DFT results

Si (No. 227), boron replacing silicon at the Shockley partial of 90° character, Burgers vector 1/6⟨112⟩, line along ⟨110⟩, glide plane (111), core structure: glide set, with the single-period reconstruction, one defect per 15.4 Å of line / r2SCAN meta-GGA / B nearest-neighbour distance at the dislocation core (q = -1): 2.02 Å / Löwdin charge on B at the dislocation core in charge state -1: -0.81 e / distance of the lowest-energy site from the dislocation core centre, charge state -1: 3.7 Å / excess Voronoi volume of its most stable site in the clean dislocation core, for charge state -1: -6.1 %
Mo (No. 229), 1/2⟨111⟩ screw dislocation with an B interstitial, Burgers vector 1/2⟨111⟩, line along ⟨111⟩, one defect per 8.1 Å of line / DFT (PBEsol) / nearest-neighbor distance of B at the dislocation core: 2.12 Å / Löwdin Q(B), core site: -0.88 e / separation between the most favourable binding site and the centre of the dislocation core: 1.2 Å / percentage excess in Voronoi volume at its preferred site in the pristine core: 2.8 %
SiC (No. 186), B substituting for C at the 90° C-core basal Shockley partial, 4H polytype, Burgers vector 1/3⟨1-100⟩, line along ⟨11-20⟩, glide plane (0001), core structure: glide set, with the single-period reconstruction, one defect per 12.3 Å of line / r2SCAN meta-GGA / nearest-neighbour distance of B in the bulk, charge state -1: 1.91 Å / Löwdin charge of B in the bulk, charge state -1: -1.15 e